Crystal & Space group & Functional & D(EF) with spin-orbit interaction [per eV per atom] & Cohesive energy with SOC [eV/atom] \\
\hline
Ir₂RhMg₃Y₂La & Amm2 & r²SCAN & 0.54 & 4.56 \\